Q: What does r²SCAN+rVV10 give for monoclinic Y4SiBiSe2 (P2/m, #10)?
A: The interband ε2 (0.5 eV) is 0.90, the interband ε2 (0.75 eV) is 0.26, the interband ε2 (1 eV) is 1.6, the interband ε2 (1.25 eV) is 5.6, the interband ε2 (1.5 eV) is 7.9 and the interband ε2 (2 eV) is 9.9.

Task: estimate the r²SCAN+rVV10 result for tetragonal Bi4SnAg3Ba2 (P-4m2, #115).
Answer: mean interband ε2 from 800 to 2500 nm 15

Q: What does r2SCAN give for rhombohedral RhLaP2 (R-3m, #166)?
A: The field gradient Vzz (P) is 0.28 ×10²¹ V/m² and the field gradient's asymmetry (P) is 0.00.

Task: estimate the r2SCAN result for rhombohedral Al4Ir2Fe (R-3m, #166).
Answer: colour CIELAB (L*) 79, colour CIELAB (a*) 1, colour CIELAB (b*) 12 and colour CIELAB (C*) 12

Q: What does r²SCAN+U give for monoclinic Ba3Ce2C5O15F2 (C2/m, #12)?
A: The nearest neighbours (C–O) is 1.28 Å, the nearest neighbours (Ce–F) is 2.37 Å and the nearest neighbours (Ba–O) is 2.68 Å.

Q: What does r2SCAN give for monoclinic PdAg2F8 (P21/c, #14)?
A: The electron density of states mass is 2.0 m_e, the effective density of conduction states at 300 K is 7.2e+19 per cm³, the distance to the next conduction band of its spin is 0.08 eV, the distance to the conduction bottom of the other spin is 1.09 eV, the hole mass is 5.4 m_e and the hole density of states mass is 7.2 m_e.

Task: estimate the r2SCAN result for monoclinic ordered Rb0.5K0.5InCl2 (P2/m, #10).
Answer: r2SCAN gap without the coupling 3.04 eV

Task: estimate the r2SCAN result for tetragonal Ga2Zn6La (P4/mmm, #123) (remark: metallic, and in good metals electrons carry most of the heat).
Answer: bulk over shear modulus 1.94, longitudinal sound speed 4.36 km/s, transverse sound speed 2.41 km/s, mean sound speed 2.68 km/s, Debye temperature 310 K and minimum lattice thermal conductivity 0.77 W/(m K)

Task: estimate the r2SCAN result for rhombohedral GaPd6Sc2 (R-3m, #166).
Answer: field gradient Vzz (Sc) 1.73 ×10²¹ V/m², field gradient's asymmetry (Sc) 0.00, quadrupole coupling size (Sc) 9.20 MHz, highest NQR line (Sc) 1.97 MHz, field gradient Vzz (Pd) -9.35 ×10²¹ V/m² and field gradient's asymmetry (Pd) 0.29

Task: estimate the r²SCAN+rVV10 result for CuPd2Te6 (P-31m).
Answer: mean Bader charge (Cu) 0.19 e, mean Bader charge (Pd) -0.17 e and mean Bader charge (Te) 0.02 e

Q: What does r²SCAN+rVV10 give for rhombohedral Pu3PaK3Se8 (R-3m, #166)?
A: The site moments (Pa) is 0.90 μB and the site moments (Pu) is 4.85 μB.

Task: estimate the r2SCAN result for orthorhombic Pd2LaSrGe4 (Amm2, #38).
Answer: unscreened plasma energy of free electrons 4.65 eV, least unscreened plasma energy over polarisations 2.86 eV, lowest plasmon 12.86 eV, plasmonic quality −ε1/ε2 at 633 nm 0.05, sunlight absorbed by an opaque piece 44 % and daylight through a 10 nm film 35 %

Q: What does r²SCAN+U+rVV10 give for V(OH)Cl (R3m)?
A: The net moment is 0.00 μB per atom.

Q: What does r²SCAN + spin-orbit coupling give for triclinic C11H9FN2O3 (P-1, #2)?
A: The r2SCAN gap with the coupling is 3.64 eV.

Task: estimate the r2SCAN result for orthorhombic CuIrCa (Imma, #74).
Answer: interband ε2 (0.5 eV) 47, interband ε2 (0.75 eV) 36, interband ε2 (1 eV) 32, interband ε2 (1.25 eV) 26, interband ε2 (1.5 eV) 23 and interband ε2 (2 eV) 19

Q: What does r2SCAN give for tetragonal Rh2Mg3 (P4/mbm, #127)?
A: The interband ε2 (0.5 eV) is 56, the interband ε2 (0.75 eV) is 31, the interband ε2 (1 eV) is 27, the interband ε2 (1.25 eV) is 37, the interband ε2 (1.5 eV) is 24 and the interband ε2 (2 eV) is 16.

Task: estimate the r2SCAN result for hexagonal CuTh2Si3 (P-6m2, #187).
Answer: mean interband ε2 from 800 to 2500 nm 35

Q: What does r²SCAN+U give for GaVO3 (P21/m)?
A: The electrons per atom (filled shells, O 2p) is 5.0 and the band centre from the valence band top (filled shells, O 2p) is -4.05 eV.

Task: estimate the r2SCAN result for rhombohedral AuRh3Ca2 (R-3m, #166).
Answer: log moment slope with log volume 5.37 and hydrostatic bulk modulus 123 GPa

Task: estimate the r2SCAN result for Mg2GaAl2 (Cmmm).
Answer: states at the Fermi level 0.35 per eV per atom

Task: estimate the r2SCAN result for tetragonal SnPbAu2Li4 (P-4m2, #115).
Answer: states at Fermi level with spin-orbit coupling 0.26 per eV per atom

Task: estimate the r2SCAN result for cubic FeMnNbTa (F-43m, #216).
Answer: colour CIELAB (L*) 82, colour CIELAB (a*) -2, colour CIELAB (b*) 1 and colour CIELAB (C*) 2

Q: What does r2SCAN give for orthorhombic SnZn5Sc6 (Cmmm, #65)?
A: The permittivity at 633 nm (ε1) is -0.02 and the permittivity at 633 nm (ε2) is 22.

Q: What does r2SCAN give for monoclinic InAuRuLa2 (P21/m, #11)?
A: The reflectance (450 nm) is 54 %, the reflectance (550 nm) is 55 %, the reflectance (633 nm) is 56 % and the reflectance (650 nm) is 57 %.

Q: What does r2SCAN give for orthorhombic Sn2RhMg (Cmcm, #63)?
A: The interband ε2 (3 eV) is 16 and the interband ε2 (5 eV) is 10.

Q: What does r2SCAN give for rhombohedral HfMgP2 (R-3m, #166)?
A: The states at Fermi level with spin-orbit coupling is 0.13 per eV per atom and the cohesive energy with spin-orbit coupling is 4.68 eV/atom.

Q: What does r²SCAN+rVV10 give for rhombohedral ordered Rb0.5Li0.5SrBr3 (R3, #146)?
A: The mean electron mass is 0.38 electron masses.

Task: estimate the r2SCAN result for cubic SnZnCo2 (Fm-3m, #225).
Answer: energy of formation 0.09 eV per atom

Q: What does r²SCAN + spin-orbit coupling give for tetragonal MnRb2Cl5 (I4mm, #107)?
A: The magnetic anisotropy constant is 0.18 MJ/m³, the magnetic anisotropy energy is 0.26 meV per magnetic atom and the spin magnetisation is 0.20 T.

Task: estimate the r²SCAN+rVV10 result for SrB2Se6 (Cmc21).
Answer: elastic constant (C44) 7.0 GPa, elastic constant (C55) 5.1 GPa and elastic constant (C66) 29.8 GPa

Task: estimate the r²SCAN+rVV10 result for monoclinic C12H10Cl2Cu2N2 (P21/c, #14).
Answer: field gradient Vzz (N) -6.42 ×10²¹ V/m², field gradient's asymmetry (N) 0.14, quadrupole coupling size (N) 3.17 MHz, highest NQR line (N) 2.49 MHz, field gradient Vzz (Cu) -5.87 ×10²¹ V/m² and field gradient's asymmetry (Cu) 0.48

Q: What does r2SCAN give for TbMn2 (Cmcm)?
A: The mean Bader basin volume (Tb) is 19.0 Å³ and the mean Bader basin volume (Mn) is 20.0 Å³.